Calculated properties

1. Ga2SrSb2O7(10-14) (R32, no. 155), O termination above Ga, O and SbO, from the bulk band edges: HSE06 ionization potential 6.64 eV
2. ilmenite-type MnZnO3(10-17), O termination above ZnO and Mn, from the bulk band edges: HSE06 ionization potential 8.02 eV
3. Mn4OF6 (P42/nmc), (201) surface, ending in 3 F over O, 3 F and 4 Mn, from the bulk band edges: HSE06 ionization potential 6.40 eV
4. K2Fe(SO4)2·6H2O (P21/c), (10-2) surface, ending in half a plane of H over half a plane of H and H, from the bulk band edges: r2SCAN+U ionization potential 4.63 eV
5. Ba2Cu(OH)6 (barium hexahydroxocuprate(II)) (P2_1/c, no. 14), (010)-oriented surface, H termination above half a layer of O4H2 and BaH, from the bulk band edges: HSE06 ionization potential 5.23 eV
6. Be4Te3Se(001) (P-4m2, no. 115), half a layer of Be termination above Se, from the bulk band edges: r²SCAN ionization potential 5.41 eV
7. Ag3Ga2AlSe6 (I-4), (105) surface, ending in Ag over Se, Ag, AlSe, Se, GaSe, Ag, Se, Ag and AlSe, from the bulk band edges: r²SCAN ionization potential 5.68 eV
8. α-strontium pyrophosphate(001), SrO2 termination above P, from the bulk band edges: HSE06 ionization potential 7.06 eV
9. LuNaP2S6(-112) (P-1, no. 2), S (out of 3 S) termination above S, 2 S (out of 3 S) and S, from the bulk band edges: HSE06 ionization potential 6.81 eV
10. barium strontium ruthenium oxide Ba3SrRu2O9 (C2/c, no. 15), (010)-oriented surface, 2 Ba (out of Ba2Ru2) termination above 2 O, 2 O, 2 Ru (out of Ba2Ru2) and 4 O, from the bulk band edges: HSE06 ionization potential 4.34 eV
11. potassium terbium copper sulfide KTb2CuS4 (Cmcm, no. 63), (100)-oriented surface, KTb2CuS4 termination above KTb2CuS4, from the bulk band edges: r²SCAN (remark: 4f levels left out) ionization potential 4.48 eV
12. Pb3(PO4)2 (lead(II) phosphate) (C2/c, no. 15), (100)-oriented surface, half a layer of Pb termination above O, from the bulk band edges: r²SCAN ionization potential 5.64 eV
13. Mg2TeSe(001) (I-42d, no. 122), half a layer of Mg termination above TeSe, from the bulk band edges: HSE06 ionization potential 6.89 eV
14. SbAsSe3(012) (P2_1/m, no. 11), half a layer of Se termination above As, from the bulk band edges: HSE06 ionization potential 5.65 eV
15. ZrMo2O8 (Pmn21), (010) surface, ending in half a plane of O over O, Mo, 2 O, Zr, half a plane of O and O, from the bulk band edges: r²SCAN ionization potential 10.30 eV
16. magnesium zinc manganese fluoride MgZnMnF6 (P-31c, no. 163), (10-11)-oriented surface, F termination above F, Mn and Zn, from the bulk band edges: r2SCAN+U ionization potential 6.81 eV
17. MgHf2O5 (Cmcm), (110) surface, ending in 2 O over O, from the bulk band edges: HSE06 ionization potential 7.75 eV
18. 3C-SiC (F-43m), (100) surface, ending in Si over C, from the bulk band edges: r²SCAN ionization potential 6.61 eV [experiment: SiC (cubic, F-43m): ionisation energy 7 eV (photoemission threshold)]
19. Mg4P6ON12(110) (I-43m, no. 217), half a layer of P termination above 2 N, from the bulk band edges: HSE06 ionization potential 7.38 eV
20. lithium erbium selenide LiErSe2 (R-3m, no. 166), (10-14)-oriented surface, LiErSe2 termination above LiErSe2, from the bulk band edges: HSE06 (remark: 4f levels left out) ionization potential 5.54 eV
21. CoC2O4·2H2O(20-1) (C2/c, no. 15), CoC2O4 termination above 2 H, from the bulk band edges: HSE06 ionization potential 6.58 eV
22. Ni3GeS4 (C2), (111) surface, ending in S over 3 S, from the bulk band edges: r²SCAN ionization potential 5.91 eV
23. AgBS2(103) (I-42d, no. 122), half a layer of S termination above Ag, from the bulk band edges: r²SCAN ionization potential 5.97 eV
24. In3AsSe2S(010) (Pmn2_1, no. 31), InAs termination above InS, from the bulk band edges: HSE06 ionization potential 5.11 eV